Compound	Case	Method	Nearest-neighbor Ar–Si distance (4 Si atoms) [Å]	Stretching force constant between argon and each of its 4 nearest silicon atoms [eV/Å²]	Argon–silicon separation for the 5th to 10th closest neighbouring silicon atoms [Å]	Radial spring constant between argon and the 5th to 10th closest silicon atoms [eV/Å²]
Si	argon interstitial, zero net charge	PBEsol	2.53	4.4	2.80	2.8